DFT results

We ran DD-r2SCAN on a defect pair of an interstitial hydrogen atom and substitutional arsenic in diamond (carbon) (ground-state structure at each charge state q) (remark: the pair may not be bound) and found that its relaxation volume (charge +1, Fermi level at the valence band top) is 15.8 Å³, its relaxation volume (charge +1, Fermi level at the conduction band bottom) is 16.7 Å³, its slope of the formation energy with tensile biaxial strain in the (001) plane (charge +1, Fermi level at the valence band top, minimum over orientations) is -863 meV/%, its slope of the formation energy with tensile biaxial strain in the (001) plane (charge +1, Fermi level at the valence band top, maximum over orientations) is -754 meV/%, its slope of the formation energy with tensile strain under uniaxial stress along [110] (charge +1, Fermi level at the valence band top, minimum over orientations) is -543 meV/% and its slope of the formation energy with tensile strain under uniaxial stress along [110] (charge +1, Fermi level at the valence band top, maximum over orientations) is -311 meV/%. We ran r2SCAN+rVV10 on barium-doped Hf0.5Zr0.5O2, antipolar orthorhombic phase (Pbca), 6.25% of cation sites doped, 3.12% of oxygen sites vacant as compensation (zero stress, one Hf15Zr15Ba2O62 special quasirandom structure (SQS)) and found that its volume per cation site is 33.95 Å³. When a Zn atom (bonded to 4 O at 1.86 to 2.13 Å) in amorphous phase of In-Ga-Zn-O with 4:2:3 cation stoichiometry (no defects, quench #3) is calculated with HSE06 on r2SCAN geometries (remark: such values missed their lab check; a learned potential made the glass), the quadrupole coupling C_Q of ⁶⁷Zn is 26.9 MHz. When a defect pair of substitutional gallium and substitutional boron in diamond cubic elemental silicon (space group Fd-3m, No. 227) (ground-state structure at each charge state q) is calculated with HSEsol (remark: the pair may not be bound), the lowest principal value of the elastic dipole (positive if it expands the crystal) (charge -2, Fermi level at the valence band top) is -9.4 eV, the middle principal value of the elastic dipole (positive if it expands the crystal) (charge -2, Fermi level at the valence band top) is -9.4 eV and the highest principal value of the elastic dipole (positive if it expands the crystal) (charge -2, Fermi level at the valence band top) is -8.8 eV. When the reaction [C8H17S]* + Mo(CO)6 → [C8H17S]Mo(CO)5* + CO at a full inhibitor layer of 1-octanethiol (bound by OctSH + OH* → C8H17S* + H2O; 4.5 per nm²), less one molecule per cell, on amorphous Al2O3 with 7.2 OH per nm² (1.11 nm² cell) is calculated with rev-vdW-DF2//r2SCAN+rVV10 (remark: not checked against measurements; one patch of a glass that a learned potential made; the slab has a lower form), the reaction energy (from the separated reactants to the adsorbed products) is 0.99 eV and the reaction energy (from the separated reactants to the separated products) is 1.12 eV. When the reaction O-H* + HfCp2Me2 → O-Hf(C5H5)2Me* + CH4 (HfCp2Me2 = bis(cyclopentadienyl)dimethylhafnium) on methylated amorphous SiO2 (a model of SiOCH), with 2.8 Si-CH3 and 1.4 OH per nm² (1.45 nm² cell, gas at 10 Pa) is calculated with transition-state theory on HSE06-D3(BJ)//r2SCAN+rVV10 (remark: r2SCAN+rVV10 missed its lab check on sticking probabilities; one patch of a glass that a learned potential made; the slab may have a lower form), the Arrhenius activation energy of the reaction from the adsorbed state (250 °C) is 0.40 eV, the log10 of the rate constant of the reaction from the adsorbed state in s⁻¹ (250 °C) is 7.2, the log10 of the reverse rate constant in s⁻¹ (250 °C) is -14.1 and the log10 of the reaction probability per collision (250 °C) is -3.4. We ran ωB97M-V//ωB97X-D3(BJ) on the gas-phase dissociative ionization e⁻ + Zn(NHtBu) → Zn + NHtBu⁺ (rearranged) + 2 e⁻ (remark: not checked against measurements) and found that its thermochemical threshold energy at 0 K is 5.64 eV. When the asymmetric 50.1° grain boundary (2 -3 0)/(-2 8 -7) (Σ39) in bcc W is calculated with r2SCAN + Landauer transport (remark: this method missed its lab check), the specific resistance is 1.67 fΩ m², the mean electron reflection probability (incident from the (2 -3 0) grain) is 58.3 %, the mean electron reflection probability (incident from the (-2 8 -7) grain) is 57.6 % and the Landauer conductance per area is 0.3471 ×10¹⁵ S/m².